r²SCAN gives stannite Cu2CdSiTe4 (space group I-42m) (temperature: 300) a lattice thermal conductivity in its best direction at 300 K by the Boltzmann equation in r2SCAN of 5.29 W/(m K), a mean lattice thermal conductivity with one isotope of each element at 300 K by the Boltzmann equation in r2SCAN of 4.98 W/(m K), a share of the heat-carrying phonons' scattering that is by four-phonon collisions at 300 K by the Boltzmann equation in r2SCAN of 16.6 %, a free path beyond which half of the heat is carried at 300 K by the Boltzmann equation in r2SCAN of 105.7 nm, a lattice thermal conductivity along a at 300 K by the Boltzmann equation in r2SCAN of 5.29 W/(m K) and a lattice thermal conductivity along b at 300 K by the Boltzmann equation in r2SCAN of 5.29 W/(m K). r2SCANh, of the electrons alone, at long wavelengths predicts that Ba₄Ta₂O₉ (space group P-6) has a refractive index of 1.888 and a birefringence of 0.093. r²SCAN gives Ca2LaCu6 (space group Imma) a shear modulus of 23 GPa and a Young's modulus of 62 GPa. r²SCAN gives Ba₅InI₄ (space group I4/m) a shear modulus of 9 GPa and a Young's modulus of 23 GPa. Boltzmann equation in r2SCAN+U predicts that NiV₂O₆ (space group C2/c) has a share of the lattice thermal conductivity that is tunnelling between modes at 300 K by the Boltzmann equation in r2SCAN+U of 16.00 % and a mean width of the phonons, as a share of their frequency, at 300 K by the Boltzmann equation in r2SCAN+U of 3.00 %. r²SCAN gives the KHf₃Te₆(0001) surface (space group P-3m1) a surface energy of 0.05 J/m². r²SCAN predicts that Ba3ZnO (space group Pm-3m) has a bulk modulus of 32 GPa. r²SCAN gives Hf4ZnN2 (space group Cmcm) a product of λ and the phonons' mean square energy in r2SCAN of 265 meV² and a logarithmic mean energy of the phonons that couple in r2SCAN of 19.8 meV. HSE06+D3 predicts that AgCuCdGeSe₄ (space group I-4) has a formation energy of -0.38 eV per atom. r²SCAN gives Pr₁₂Ni₆Ge (space group Im-3) a bulk modulus of 47 GPa. the bands' velocities (r2SCAN, with PBEsol's spin-orbit correction) predicts that Ta₂V₃Si (space group P6₃/mmc) has a plasma energy in r2SCAN, with any correction for spin-orbit coupling of 3.23 eV. r²SCAN predicts that YAsTe (space group Pnma) has a volume of 25.5 Å³ per atom. HSE06, on the structure from r2SCAN+U gives A-site-ordered perovskite YMn₃Al₄O₁₂ an electronic permittivity in HSE06 of 4.31. r²SCAN gives the La₃BiO₆(0001) surface (space group R-3) an ionization energy of 3.95 eV. r²SCAN predicts that Ta₄Ni₂N (space group Fd-3m) has a formation energy of -0.68 eV per atom. HSEsol gives CuCdAlTe3 (space group Cm) a formation energy of -0.49 eV per atom. r²SCAN gives Gd5Y3O12 (space group I212121) (remark: the magnetic order is undecided) a magnetic moment of 0.35 μB per atom. evGW0 gives orthorhombic Sr₂Si a calculated band gap of 0.99 eV. r2SCAN+DMFT at 600 K gives NiPtO2 (space group R-3m) a resistivity's change with a tenth of the assumed scattering rate of 84 %. B3LYP gives Zn3BeS4 (space group I-42m) a calculated least direct gap of 4.04 eV, a density of 3.63 g/cm³ and an energy above competing phases of 18 meV/atom. r²SCAN gives Sr₃MoO₆ (space group R-3) a lattice thermal conductivity along a at 300 K by the Boltzmann equation in r2SCAN of 5.64 W/(m K), a lattice thermal conductivity along b at 300 K by the Boltzmann equation in r2SCAN of 5.64 W/(m K), a lattice thermal conductivity along c at 300 K by the Boltzmann equation in r2SCAN of 4.60 W/(m K), a free path beyond which half of the heat is carried at 300 K by the Boltzmann equation in r2SCAN of 69.0 nm, a mean lattice thermal conductivity with one isotope of each element at 300 K by the Boltzmann equation in r2SCAN of 5.31 W/(m K) and a share of the heat-carrying phonons' scattering that is by four-phonon collisions at 300 K by the Boltzmann equation in r2SCAN of 3.9 %. r2SCAN+rVV10 predicts that Ba₂LaRh (space group P4/nmm) (remark: the magnetic order is undecided) has a magnetic moment of 0.01 μB per atom. r²SCAN predicts that Ag₆Cd (space group R-3) has a volume of 17.8 Å³ per atom. r²SCAN gives the YCo₂B₂(103) surface (space group I4/mmm) (spin polarization neglected) a surface energy of 2.23 J/m².